DFT results

At the r2SCAN level, LiBF4 [C2221] shows a shear modulus of 4.6 GPa and a Young's modulus of 10 GPa. According to r2SCAN, Mg2Pt3Al [P4/mmm] has a shear modulus of 65.3 GPa and a Young's modulus of 171 GPa.